Q: What does PBEsol give for AsNaTe2Zr2 (space group R-3m, no. 166)?
A: The bulk elastic modulus is 56 GPa.

Q: What does PBEsol give for Li2BaTiO4 (space group I-42m)?
A: The bulk elastic modulus is 81 GPa.

Task: estimate the rVV10 result for BiSc3Se4Te2 (space group Cm, no. 8).
Answer: bulk elastic modulus 34 GPa

Task: estimate the PBEsol result for the Y-Au compound YAu5 (space group F-43m, no. 216).
Answer: bulk elastic modulus 145 GPa

Task: estimate the rVV10 result for AlGeSbSe (space group P3m1, no. 156).
Answer: bulk elastic modulus 30 GPa

Task: estimate the PET-OMat-S (machine-learned potential) result for NiGeO3 (space group R3c) (remark: not the ground state).
Answer: bulk elastic modulus 187 GPa

Task: estimate the EAM (force field) result for the Ti-Ag-Cu compound Ti2AgCu (space group P4mm, no. 99) (remark: doubtful: it relaxed to a cell whose proportions differ from the given one's by over 8%).
Answer: bulk elastic modulus 97 GPa

Q: What does PBEsol give for the Sc-Ni-Ag compound Sc2NiAg (space group Fm-3m, no. 225)?
A: The bulk elastic modulus is 105 GPa.

Task: estimate the PET-OMAD-S (machine-learned potential) result for Hg2Sn2Bi3As (mercury tin bismuth arsenide) (space group C2, no. 5).
Answer: bulk elastic modulus 26 GPa

Q: What does PBEsol give for the Sc-Ir-Ga compound ScIrGa (space group P-6m2, no. 187)?
A: The bulk elastic modulus is 154 GPa.

Q: What does PET-MAD-S 1.6 (machine-learned potential) give for AuClCsF2 (space group C2/m, no. 12)?
A: The bulk elastic modulus is 12 GPa.

Task: estimate the PET-MAD-S 1.6 (machine-learned potential) result for GaAl2B2As5 (space group R3m).
Answer: bulk elastic modulus 86 GPa

Task: estimate the PET-MAD-S 1.6 (machine-learned potential) result for KIn2F7 (space group Cmmm).
Answer: bulk elastic modulus 78 GPa

Q: What does MACE-MPA-0 (machine-learned potential) give for Ti6PdSb (titanium palladium antimonide) (space group Pm-3, no. 200)?
A: The bulk elastic modulus is 148 GPa.

Task: estimate the r2SCAN result for MnRuZn4 (space group P4/mmm) (remark: doubtful: it relaxed to a cell whose proportions differ from the given one's by over 8%).
Answer: bulk elastic modulus 110 GPa

Q: What does PBEsol give for the Sc-Pb compound Sc3Pb (space group Pm-3m, no. 221)?
A: The bulk elastic modulus is 65 GPa.

Q: What does PBEsol give for ScMoC2 (scandium molybdenum carbide) (space group P6_3/mmc, no. 194)?
A: The bulk elastic modulus is 258 GPa.

Q: What does rVV10 give for Ni4BiP3Te4 (space group P3m1)?
A: The bulk elastic modulus is 46 GPa.

Task: estimate the MACE-MPA-0 (machine-learned potential) result for CaO6Sb2Sn (space group R3, no. 146).
Answer: bulk elastic modulus 42 GPa

Task: estimate the PET-OMat-S (machine-learned potential) result for the Cr-Co compound CrCo8 (space group I4/mmm, no. 139).
Answer: bulk elastic modulus 157 GPa

Q: What does PBEsol give for Zn5S3SeTe (space group R3m)?
A: The bulk elastic modulus is 67 GPa.

Q: What does PET-OMat-S (machine-learned potential) give for Cu6InSn (space group Fm-3m)?
A: The bulk elastic modulus is 105 GPa.

Task: estimate the r2SCAN result for TlInBr3 (thallium indium bromide) (space group R3, no. 146).
Answer: bulk elastic modulus 15 GPa

Task: estimate the PBEsol result for Sc2AlN3 (scandium aluminum nitride) (space group C2/m, no. 12).
Answer: bulk elastic modulus 219 GPa

Q: What does WC give for SnSi5 (tin silicide) (space group I-4m2, no. 119)?
A: The bulk elastic modulus is 81 GPa.

Task: estimate the PBEsol result for ZnHfN2 (zinc hafnium nitride) (space group I-42d, no. 122).
Answer: bulk elastic modulus 156 GPa

Task: estimate the PBEsol result for Ba2PdSe (space group R-3m).
Answer: bulk elastic modulus 36 GPa

Task: estimate the BEEF-vdW result for BaCdO2 (barium cadmium oxide) (space group P3_121, no. 152).
Answer: bulk elastic modulus 64 GPa

Task: estimate the PBEsol result for InGa4P5 (indium gallium phosphide) (space group I-4m2, no. 119).
Answer: bulk elastic modulus 81 GPa

Q: What does PBEsol give for Al2As3Ga2P (space group Cmm2, no. 35)?
A: The bulk elastic modulus is 74 GPa.

Task: estimate the PBEsol result for CdHgZn3S5 (space group R3m).
Answer: bulk elastic modulus 69 GPa

Task: estimate the PBEsol+D4 result for Mg3HgS4 (magnesium mercury sulfide) (space group P-43m, no. 215).
Answer: bulk elastic modulus 61 GPa